ZrNi2Ge3 in #139, Bi on the Ge site (5-fold site), 1 out of 12
functional: r²SCAN+SOC
DOS within ~0.4 eV of EF: 0.411 states/eV per atom

CsCl-type MnPd
functional: HSE06
remark: not the ground state
DOS within ~0.4 eV of EF: 0.371 states/eV per atom
spin polarization near the Fermi level: -27.75 %
largest on-site spin moment: 4.496 μB
experiment: MnPd (P4/mmm): ordered moment 4.4 μB (for Mn, neutron diffraction)

SrMg4La in #216, Mn on the Mg site, 1 out of 16
functional: vdW-DF2
DOS within ~0.4 eV of EF: 0.929 states/eV per atom
spin polarization near the Fermi level: -8.06 %
net μ_spin per cell: 4.206 μB
largest on-site spin moment: 4.181 μB

HfZrSe2Te2 in #164, Bi on the Se site (next to 3 Hf), 1 out of 16
functional: r²SCAN+D3(BJ)
DOS within ~0.4 eV of EF: 0.199 states/eV per atom

TiAl3-type Pd3In in #139, Bi on the Pd site (site 2 of 2), 1 out of 24
functional: r2SCAN
DOS within ~0.4 eV of EF: 0.411 states/eV per atom

Pd15AuSn4 in #123
functional: PBEsol
DOS within ~0.4 eV of EF: 0.661 states/eV per atom

TiTaRuCo in #47
functional: HSE06
DOS within ~0.4 eV of EF: 0.293 states/eV per atom
spin polarization near the Fermi level: 41.92 %
largest on-site spin moment: 1.848 μB

Ga4AlPSb4 in R3m
functional: LDA
DOS within ~0.4 eV of EF: 0.057 states/eV per atom

ScPd14Au in #123
functional: AM05
DOS within ~0.4 eV of EF: 1.379 states/eV per atom

Nb2V2C3 in #160
functional: HSE06
DOS within ~0.4 eV of EF: 0.380 states/eV per atom

Fe3Ge in Pm-3m, Ga substituting for Fe, 1 in 24
functional: HSE12s
DOS within ~0.4 eV of EF: 0.256 states/eV per atom
spin polarization near the Fermi level: -25.44 %
net μ_spin per cell: 65.75 μB
largest on-site spin moment: 3.092 μB

TiMo3C2N2 in #156, neutral Mo-site vacancy (site 1 of 3), simulation box of 32 atoms
functional: PBEsol
DOS within ~0.4 eV of EF: 0.603 states/eV per atom
spin polarization near the Fermi level: -0.25 %
largest on-site spin moment: 0.024 μB